First-principles data

| Crystal | Space group | System | Method | C self-force constant along the softest principal axis [eV/Å²] | on-site IFC of C (intermediate axis) [eV/Å²] | Largest eigenvalue of the on-site force-constant matrix of C [eV/Å²] |
|---|---|---|---|---|---|---|
| zinc blende gallium(III) arsenide | No. 216 | C atom occupying a Ga lattice site (CGa), neutral, 1 unpaired electron | r2SCAN | 7.4 | 7.4 | 8.8 |